O-precovered Rh(111) (6.0 O per nm²) with adsorbed RhCl(PF₃), in-plane cell area 1.01 nm²; r2SCAN+rVV10//rev-vdW-DF2 (remark: the same calculation in rev-vdW-DF2 missed its lab check on clean surfaces; the slab's lower magnetic state isn't used); formation energy (against Rh(s), HCl(g), HF(g), PH3(g) and H2(g)) -2.82 eV; change in adsorption energy from the clean surface (positive if weaker) 1.03 eV
adsorbed CH₂C(CH₂)CO on Ru(0001); rev-vdW-DF2 (remark: this method missed its lab check); formation energy (against CH4(g), H2O(g) and H2(g)) 3.34 eV
adsorbed AlH(acac) on the iridium (111) surface, acac: acetylacetonate; r2SCAN+rVV10//rev-vdW-DF2 (remark: the same calculation in rev-vdW-DF2 missed its lab check); formation energy (against Al(s), CH4(g), H2O(g) and H2(g)) 1.07 eV
atomic C adsorbed on Mo(111); rev-vdW-DF2 (remark: this method missed its lab check); formation energy (against CH4(g) and H2(g)) 1.15 eV